Cr_Ga in zinc-blende GaAs (F-43m, no. 216) (charge 0, spin 3/2, about C3v symmetry, nucleus: As with 4 Ga at 2.45 Å, 6.25 Å from the atom with the most spin, mean of 3 alike) was studied in PBEsol on HSE06 geometries (remark: rough, as it's sensitive to the k-mesh), where its ⁷⁵As NQCC equals 6.20 MHz.